Within vdW-DF-cx, tetragonal CrC₄ [P4/mnc] is found to have an average DOS within approximately ±0.4 eV of the Fermi level of 0.354 states/eV per atom, a spin polarization P close to the Fermi level of 34.77 % and a maximum site-projected spin moment of 2.331 μ_B.
Within PBEsol, orthorhombic Zr₂Nb₂SnGe [Cmcm] is found to have an average DOS within approximately ±0.4 eV of the Fermi level of 0.572 states/eV per atom, a Hill-averaged shear modulus GH of 54.80 GPa, a VRH-averaged elastic modulus E of 145.9 GPa, a highest zone-center phonon frequency of the computed cell of 272.4 cm-1, a Poisson's ratio (Voigt–Reuss–Hill average) of 0.331 and a longitudinal acoustic velocity (polycrystalline average) of 5.221 km s⁻¹.